DFT results

Crystal; Space group; Case; Theory; Result
W3ReSe8; P-6m2; +1.6% uniaxial strain along [11-20], other dimensions held; PBE+D3(BJ); "density of states within about 0.4 eV of the Fermi level 0.241 states/eV per atom; spin polarisation near the Fermi level 22.77 %; largest spin moment on one atom 0.416 μB; energy relative to the unstrained cell 1.958 meV/atom; uniaxial stress, positive in tension 2.056 GPa"
InAg3O2; Cmme; -; DFT (PBE); density of states within about 0.4 eV of the Fermi level 0.135 states/eV per atom
NbW3S7Se; Pm; +2% uniaxial strain along [100]; rVV10; density of states within about 0.4 eV of the Fermi level 0.231 states/eV per atom
ScBa2Ni3O7; Pmmm; at 8 GPa; DFT (PBEsol); "density of states within about 0.4 eV of the Fermi level 0.537 states/eV per atom; spin polarisation near the Fermi level -22.76 %; largest spin moment on one atom 0.388 μB"
Y2Bi2AsCl; P3m1; -; r²SCAN+rVV10; density of states within about 0.4 eV of the Fermi level 0.655 states/eV per atom
W3VS4Te4; P3m1; -; DFT (LDA); "density of states within about 0.4 eV of the Fermi level 0.228 states/eV per atom; spin polarisation near the Fermi level -19.73 %; largest spin moment on one atom 0.569 μB"
LiNiO2; Imma; -; DFT (PBEsol); "density of states within about 0.4 eV of the Fermi level 0.475 states/eV per atom; spin polarisation near the Fermi level 21.96 %; largest spin moment on one atom 0.373 μB; energy relative to the R-3m order 40.77 meV/atom"
WMo3SeTe7; Pm; +0.8% biaxial strain in the (001) plane; rev-vdW-DF2; "density of states within about 0.4 eV of the Fermi level 0.357 states/eV per atom; mean in-plane stress, positive in tension 1.090 GPa"
W3SnSSe7; P3m1; -0.8% biaxial strain in the (0001) plane; DFT (LDA); density of states within about 0.4 eV of the Fermi level 0.172 states/eV per atom
CdZnSn2Sb4; Aem2; -; DFT (LDA); density of states within about 0.4 eV of the Fermi level 0.152 states/eV per atom
W3Ru8Al; R3m; on the lattice of Nb3Ru8Al; DFT (PBEsol); density of states within about 0.4 eV of the Fermi level 1.189 states/eV per atom
TaNb6C7; R-3m; -; DFT (PBE); density of states within about 0.4 eV of the Fermi level 0.370 states/eV per atom